Computed values

## FeCuGe (Cmcm)
GAM results
near-Fermi-level density of states (DOS, window half-width ≈ 0.4 eV): 0.562 states/eV per atom
largest local magnetic moment (spin contribution): 2.408 Bohr magnetons

## tungsten diselenide (Pmn21), pressure: 8 GPa
DFT (LDA) results
near-Fermi-level density of states (DOS, window half-width ≈ 0.4 eV): 0.284 states/eV per atom

## ZrW2AlC2 (P63/mmc)
DFT-HSE06 results
remark: doubtful: the average over energy may be far from the value at the Fermi level itself, and can even change the other way
near-Fermi-level density of states (DOS, window half-width ≈ 0.4 eV): 0.347 states/eV per atom

## Ca3Ni8In (R3m), pressure: 20 GPa
SG4 results
near-Fermi-level density of states (DOS, window half-width ≈ 0.4 eV): 0.715 states/eV per atom

## Sc3UCo6Ge2 (P3m1), (0001) biaxial strain, ε∥ = +3%, ε⊥ = 0
PBEsol+SOC results
near-Fermi-level density of states (DOS, window half-width ≈ 0.4 eV): 1.127 states/eV per atom
strain energy Es: 26.91 meV per atom
mean in-plane normal stress in the tension-positive convention: 9.652 GPa

## AuCu3-type PuAl3
PBEsol+SOC results
near-Fermi-level density of states (DOS, window half-width ≈ 0.4 eV): 1.081 states/eV per atom
largest local magnetic moment (spin contribution): 4.689 Bohr magnetons
maximum absolute local orbital moment: 1.928 Bohr magnetons

## Cr2TaMoC4 (Pmm2), Pmm2 chemical order, 67% hetero-pairs
DFT-PBEsol results
near-Fermi-level density of states (DOS, window half-width ≈ 0.4 eV): 0.435 states/eV per atom
E_rel (reference: Pmm2 ordering, 44% unlike pairs): -19.94 meV per atom

## Ni5Co2SiGe3 (P3m1)
optB88-vdW results
near-Fermi-level density of states (DOS, window half-width ≈ 0.4 eV): 0.670 states/eV per atom

## Ca4La4Sb3As (Amm2), using the Ba4La4Sb3As cell parameters
DFT-r2SCAN results
near-Fermi-level density of states (DOS, window half-width ≈ 0.4 eV): 0.773 states/eV per atom

## BaTa4C6 (P4/mmm), [110] axis strained uniaxially by +1%
r2SCAN+rVV10 results
near-Fermi-level density of states (DOS, window half-width ≈ 0.4 eV): 0.488 states/eV per atom

## NbW3S4Se4 (P-6m2), (0001) biaxial strain, ε∥ = -3%, ε⊥ = 0
r2SCAN+D3(BJ) results
near-Fermi-level density of states (DOS, window half-width ≈ 0.4 eV): 0.249 states/eV per atom
strain energy Es: 31.44 meV per atom
mean in-plane normal stress in the tension-positive convention: -8.816 GPa

## Lu2Cu2S5 (P42/m), using the La2Cu2S5 cell parameters
DFT-r2SCAN results
near-Fermi-level density of states (DOS, window half-width ≈ 0.4 eV): 0.335 states/eV per atom